Calculated properties

MgNiZn11 (space group P-1), Ga substituting for Zn (next to 10 Zn), 1 in 22
functional: BEEF-vdW
density of states within about 0.4 eV of the Fermi level: 0.327 states/eV per atom

hexagonal Zr5Sn3 (space group P6_3/mcm, no. 193)
functional: HSE
density of states within about 0.4 eV of the Fermi level: 0.447 states/eV per atom

trigonal Ta6GeSe11 (space group P31m, no. 157), dopant pair: middle
functional: DFT-LDA
density of states within about 0.4 eV of the Fermi level: 0.697 states/eV per atom

Cr3Si-type Mo3Al
functional: r2SCAN+SOC
density of states within about 0.4 eV of the Fermi level: 0.427 states/eV per atom